Compound  Case  Functional  Remark  non-dissociative adsorption energy (negative if bound) [eV]
clean (110) surface of molybdenum  HfCl4 adsorbed on a full inhibitor layer of butanal (bound by butanal → C4H7O* + ½ H2; 5.9 per nm²), surface cell area 1.54 nm²  optB88-vdW//r2SCAN+rVV10  not checked against measurements  -0.60
clean (0001) surface of ruthenium  (dimethylamino)trimethylsilane adsorbed, surface cell area 1.01 nm²  rev-vdW-DF2//r2SCAN+rVV10  this method missed its lab check on desorption  -1.10